When a Si atom (bonded to 3 C and N) of intact adsorbed trimethyl(pyrrolidino)silane on dehydrated a-SiO2 surface carrying free OH groups (1.4 per nm²) alongside strained, exposed Si atoms (coverage = 0.69/nm2) is calculated with r²SCAN on r²SCAN+rVV10 geometries (remark: one small patch, and a learned potential made the glass; the surface is metastable, as it has a lower form), the Bader atomic charge q(Si) in the electronic ground state is 2.82 e, the Si Bader charge (core-hole state, incl. hole charge) is 1.97 e and the core-hole-induced increase in the adsorbate's Bader electron count (overestimates CT) is 0.09. We ran r²SCAN on r²SCAN+rVV10 geometries on a surface Si atom (bonded to O and 2 Si, and to S of the adsorbate; 1.4 Å below the adsorbate-free surface's top heavy atom) beside adsorbed atomic S on Si(100)-(2×1), with one OH and one H on each dimer, and every OH on the same side of the row (coverage 0.85 per nm²) (remark: a bond of the surface opens) and found that its Bader atomic charge q(Si) in the electronic ground state is 1.41 e and its Si Bader charge (core-hole state, incl. hole charge) is 0.37 e.